DFT results

compound & space group & method & bulk modulus B0 [GPa] \\
\hline
In2AlSb3 & P3m1, No. 156 & revPBE+D3(BJ) & 48 \\
NbMoCo6 & P4/mmm, No. 123 & PET-OMat-S (machine-learned potential) & 215 \\